Computed values

Mo(110) surface with a 1/2 ML (2×1) oxygen overlayer in threefold sites, surface Mo atom (bonded to 2 O and 10 Mo, and to Cl of the adsorbate; 1.1 Å below the adsorbate-free surface's top heavy atom) beside reacted SiH2Cl2 (split into ClH2Si (on O) and Cl (on Mo)), coverage 0.89 × 10¹⁴ cm⁻² | r2SCAN+rVV10 (remark: other products may be lower) | min. Mo-O bond distance: 2.04 Å | max. Mo-O bond distance: 2.22 Å | minimum Mo–Mo bond length: 2.68 Å | longest Mo–Mo bond: 3.17 Å | Mo–Cl bond length to the adsorbate: 2.55 Å